First-principles data

orthorhombic CClF3 [Cmc21, No. 36], at 3 GPa by rVV10 -> effective mass of electrons 1.64 m_e
rhombohedral strontium platinum chloride (SrPtCl6) [R-3m, No. 166] by mTASK (remark: doubtful) -> effective mass of electrons 0.43 m_e
Ag2C2N2SeS [Pm] by DFT-PBEsol -> effective mass of electrons 0.50 m_e
rhombohedral zinc indium aluminum selenide (Zn3InAlSe6) [R3, No. 146], +3% biaxial strain in the (0001) plane, other dimensions held by DFT (LDA) -> effective mass of electrons 0.11 m_e
trigonal Ca2TeCl2 [P-3m1, No. 164] by DFT (LDA) -> effective mass of electrons 0.50 m_e
orthorhombic ZrSi3C4 [Amm2, No. 38] by GFN1-xTB (tight binding) -> effective mass of electrons 1.75 m_e
tetragonal aluminum tin sulfide (Al2SnS) [I-42d, No. 122] by DFT-PBEsol -> effective mass of electrons 0.30 m_e
Y4SiO8 [C2/m] by DFT-PBEsol -> effective mass of electrons 0.56 m_e
rhombohedral ordered Zr0.5Ti0.5PdSi [R3m, No. 160] by r²SCAN+rVV10 -> effective mass of electrons 0.94 m_e
trigonal RaAs2O6 [P-31m, No. 162], +2.4% uniaxial strain along [1-100] by DFT-HSE06 -> effective mass of electrons 0.40 m_e
triclinic C5H6N2S5 [P-1, No. 2] by DFT (LDA) -> effective mass of electrons 1.30 m_e
BaInAlO4 [I4mm] by vdW-DF-cx -> effective mass of electrons 0.24 m_e